HfZrC (P3m1), (11-20) surface, 4.9 Å film | v2-sregTM | work function Φ 3.35 eV
(010) LiVF4 surface (Cmmm), t_film = 10.0 Å | WC | work function Φ 5.13 eV
(100) BaRh2Zn2 surface (I4/mmm), t_film = 11.2 Å | HSE06 | work function Φ 3.47 eV
(110) B1 neptunium monoselenide surface, t_film = 8.0 Å | PBEsol | work function Φ 3.02 eV
(110) ZrTiPdIn surface (P4mm), t_film = 8.5 Å | HSEsol | work function Φ 4.07 eV
Mg2LaZn2Sn2, thin (11-20)-oriented layer, ~9 Å thick, indexed on the ordered crystal's axes | SOGGA | work function Φ 3.84 eV
Cs2TcBr6 (Fm-3m), (110) surface, 14.8 Å film | SCAN+rVV10 | work function Φ 5.56 eV
ZrTi2C3 (I4/mmm), (110) surface, 6.7 Å film | LDA | work function Φ 4.52 eV